Simulation summary

bond cleavage in CH₃CH₂OH* yielding CH₃CHOH* and H* on the (111) facet of Ir after preadsorption of 1.9 C5H4Et per nm², 1.61 nm² of surface per periodic cell / r2SCAN+rVV10//rev-vdW-DF2 (remark: the same calculation in rev-vdW-DF2 missed its lab check on clean surfaces' barriers) / activation barrier from the adsorbed reactant 0.63 eV / reverse activation barrier from the separately adsorbed products 0.78 eV
Al–CH₃ scission step Al[MeC(NMe)2](CH₃)* → Al[MeC(NMe)2]* + CH₃* on RuAl(110) (Al/Ru-terminated), Me-amd: N,N'-dimethylacetamidinate / rev-vdW-DF2 (remark: this method missed its lab check) / activation barrier from the adsorbed reactant 0.11 eV
reaction MoH2Cp2* → MoHCp2* + H* on Mo(110) precovered with 1.1 (Cp) per nm², 1.75 nm² of surface per periodic cell / rev-vdW-DF2 (remark: this method missed its lab check on clean surfaces' barriers; an adsorbate's ring lies on the surface, and has nearly left its metal; it may split as it lands) / activation barrier from the adsorbed reactant 0.13 eV
reaction Rh(EtCp)(cod)* → Rh(cyclo[CH2CH2CHCHCH2CHCHCH])(EtCp)* + H* on Rh(211) precovered with 7.9 O per nm², 1.78 nm² cell, cod: 1,5-cyclooctadiene / r2SCAN+rVV10//rev-vdW-DF2 (remark: the same calculation in rev-vdW-DF2 missed its lab check on clean surfaces' barriers; the layer rearranges into a higher form than its reference, and a lower one may exist; the slab's lower magnetic state isn't used) / activation barrier from the adsorbed reactant 0.82 eV / energy of the transition state relative to the gas-phase reactant -1.06 eV
CHCHCHC(ads) → CHCHC(ads) + CH(ads) on Mo/Si-terminated t-MoSi₂(110) / rev-vdW-DF2 (remark: this method missed its lab check) / activation barrier from the adsorbed reactant 1.37 eV
reaction Ru(EtCp)2* → Ru(cyclo[C(CHCH3)CHCHCHCH])(EtCp)* + H* on Ru(0001) precovered with 3.8 CO per nm², 1.59 nm² of surface per periodic cell / RPBE//rev-vdW-DF2 (remark: the reactant is unbound in this method, so this means little) / activation barrier from the adsorbed reactant 0.79 eV
Al(CH₃CH(CH₂)CH₃)_ads → Al_ads + CH₃CH(CH₂)CH₃_ads on Ni₂Al₃(10-11) (Al termination) / r2SCAN+rVV10//rev-vdW-DF2 (remark: the same calculation in rev-vdW-DF2 missed its lab check) / activation barrier from the adsorbed reactant 0.96 eV
reaction Cu(Me-amd)* → Cu* + Me-amd* on Al-terminated θ-CuAl2(001) precovered with 21.9 Cu per nm², 1.46 nm² cell, Me-amd: N,N'-dimethylacetamidinate / r2SCAN+rVV10//rev-vdW-DF2 (remark: the same calculation in rev-vdW-DF2 missed its lab check on clean surfaces' barriers; the surface itself rearranges; the layer rearranges into a lower form than its reference; an adsorbed state may be short-lived; the layer has a lower arrangement that the search missed; the barrier may be too high, as the path starts above the reactants' lowest state; counts from the reactant's rearranged layer; the top may be too high, as its layer is in a higher form than the reactant's; the layer is metastable) / activation barrier from the adsorbed reactant 0.66 eV
surface reaction SiHF_ads → SiH_ads + F_ads on CoSi₂(110), Co/Si termination / RPBE//rev-vdW-DF2 / activation barrier from the adsorbed reactant 0.69 eV
the reaction Ta(CH3O)4(NH2)* → Ta(CH3OH)(CH3O)3(NH)* on N-terminated ε-TaN(10-11) / r2SCAN+rVV10//rev-vdW-DF2 (remark: the same calculation in rev-vdW-DF2 missed its lab check; a bond is so stretched that an adsorbate may be little more than its pieces) / activation barrier from the adsorbed reactant 1.31 eV